According to rev-vdW-DF2, galena (PbS) (Fm-3m, #225) (strained +1.5% in shear between [110] and [001]) has a lowest zone-center optical phonon frequency (negative if imaginary) of 45.73 1/cm.
At the r2SCAN level, WAlO4 (C2/m, #12) shows a minimum W–neighbor distance d_min of 1.912 Å.
According to LDA, SnO (Pca2_1, #29) has a highest zone-center phonon frequency of the computed cell of 512.0 1/cm.
According to PBEsol, CsRbAuCl (F-43m, #216) has a ΔEf of -1.0 eV/atom.
According to r2SCAN, Cd2OS (P3m1, #156) (under 0.5 GPa pressure) has a unit cell dimension a of 3.849 Å, a c-axis lattice parameter of 6.345 Å, a density of 5.566 g/cc, a mean NN distance of 2.280 Å, a shortest center-to-vertex distance in the O coordination polyhedron of 2.179 Å and a first-shell O bond distance (max.) of 2.290 Å.
At the r2SCAN+D3(BJ)-ATM level, ZnCd4S2Se3 (R3m, #160) (remark: doubtful) shows a direction-averaged optical dielectric constant of 6.186 and a directionally averaged long-wavelength refractive index of 2.487.
At the HSE06 level, TaVAsP (Imm2, #44) shows a theoretical band gap of 0.0 eV.
According to HSEsol, Ba2RuCuN (P4/mmm, #123) (remark: without LO-TO splitting) has a maximum zone-center phonon frequency (no LO-TO splitting) of 720 1/cm.